Computed values

MgGaAlGe in Pm
functional: DFT-r2SCAN
interband ε2 (3 eV): 18
interband ε2 (5 eV): 3.6

RhPdCuIn in F-43m
functional: DFT-r2SCAN
interband ε2 (3 eV): 10
interband ε2 (5 eV): 6.9

MgZr3N in Cmcm
functional: DFT-r2SCAN
interband ε2 (3 eV): 12
interband ε2 (5 eV): 6.5

SrAuIn3 in I4mm
functional: DFT-r2SCAN
interband ε2 (0.5 eV): 21
interband ε2 (0.75 eV): 20
interband ε2 (1 eV): 20
interband ε2 (1.25 eV): 20
interband ε2 (1.5 eV): 27
interband ε2 (2 eV): 18

La5PtTe4 in I4/mmm
functional: r²SCAN+rVV10
interband ε2 (3 eV): 5.3
interband ε2 (5 eV): 8.7

VFeZn in I4mm
functional: DFT-r2SCAN
interband ε2 (3 eV): 17
interband ε2 (5 eV): 9.1

CaNi4P3 in P4/mmm
functional: DFT-r2SCAN
interband ε2 (0.5 eV): 43
interband ε2 (0.75 eV): 34
interband ε2 (1 eV): 21
interband ε2 (1.25 eV): 16
interband ε2 (1.5 eV): 14
interband ε2 (2 eV): 9.3

BaCaAgAu in Amm2
functional: DFT-r2SCAN
interband ε2 (0.5 eV): 39
interband ε2 (0.75 eV): 39
interband ε2 (1 eV): 24
interband ε2 (1.25 eV): 17
interband ε2 (1.5 eV): 13
interband ε2 (2 eV): 8.2

LaNiAl2 in Cmcm
functional: DFT-r2SCAN
interband ε2 (3 eV): 12
interband ε2 (5 eV): 8.4

VSe2 in R-3m
functional: r²SCAN+rVV10
interband ε2 (3 eV): 8.1
interband ε2 (5 eV): 7.5

Y2AuGa2 in C2/m
functional: DFT-r2SCAN
interband ε2 (0.5 eV): 53
interband ε2 (0.75 eV): 43
interband ε2 (1 eV): 36
interband ε2 (1.25 eV): 27
interband ε2 (1.5 eV): 23
interband ε2 (2 eV): 14

La4NiIn in C2/c
functional: DFT-r2SCAN
interband ε2 (3 eV): 10
interband ε2 (5 eV): 5.3

Co8MnS8 in Fm-3m
functional: DFT-r2SCAN
interband ε2 (0.5 eV): 57
interband ε2 (0.75 eV): 41
interband ε2 (1 eV): 30
interband ε2 (1.25 eV): 27
interband ε2 (1.5 eV): 23
interband ε2 (2 eV): 19

Ba2PtGa3 in Fmmm
functional: DFT-r2SCAN
interband ε2 (3 eV): 5.7
interband ε2 (5 eV): 5.2

La2MgAg3Zn4 in P-4m2
functional: DFT-r2SCAN
interband ε2 (0.5 eV): 105
interband ε2 (0.75 eV): 47
interband ε2 (1 eV): 29
interband ε2 (1.25 eV): 20
interband ε2 (1.5 eV): 12
interband ε2 (2 eV): 13

Lu5Si3B in P6_3/mcm
functional: DFT-r2SCAN
interband ε2 (0.5 eV): 52
interband ε2 (0.75 eV): 34
interband ε2 (1 eV): 24
interband ε2 (1.25 eV): 22
interband ε2 (1.5 eV): 20
interband ε2 (2 eV): 16

YMo2Al4 in I4/mmm
functional: DFT-r2SCAN
interband ε2 (0.5 eV): 49
interband ε2 (0.75 eV): 41
interband ε2 (1 eV): 29
interband ε2 (1.25 eV): 24
interband ε2 (1.5 eV): 21
interband ε2 (2 eV): 17

Ba2Au3Sn4Sb in P-4m2
functional: DFT-r2SCAN
interband ε2 (0.5 eV): 68
interband ε2 (0.75 eV): 32
interband ε2 (1 eV): 30
interband ε2 (1.25 eV): 27
interband ε2 (1.5 eV): 26
interband ε2 (2 eV): 19

Pd3Bi2Sb2 in C2/m
functional: DFT-r2SCAN
interband ε2 (3 eV): 11
interband ε2 (5 eV): 7.9

NbGaSb in P4/nmm
functional: DFT-r2SCAN
interband ε2 (3 eV): 17
interband ε2 (5 eV): 19

LaRh3Si2 in P6/mmm
functional: DFT-r2SCAN
interband ε2 (0.5 eV): 26
interband ε2 (0.75 eV): 35
interband ε2 (1 eV): 34
interband ε2 (1.25 eV): 28
interband ε2 (1.5 eV): 18
interband ε2 (2 eV): 15

Cs2CaYbP2 in P-4m2
functional: r²SCAN+rVV10
interband ε2 (0.5 eV): 0.50
interband ε2 (0.75 eV): 1.9
interband ε2 (1 eV): 3.5
interband ε2 (1.25 eV): 2.4
interband ε2 (1.5 eV): 1.4
interband ε2 (2 eV): 0.60

Ba2PdAuSb2 in P-6m2
functional: r²SCAN+rVV10
interband ε2 (3 eV): 6.9
interband ε2 (5 eV): 6.7

Pd2Pt6In in C2/m
functional: DFT-r2SCAN
interband ε2 (3 eV): 11
interband ε2 (5 eV): 5.0